{"formula": "Zr2Mo2CrC5", "sg": "No. 160", "case": "+2% uniaxial strain along [0001]", "xc": "r²SCAN", "net spin moment [μB/atom]": 0.21}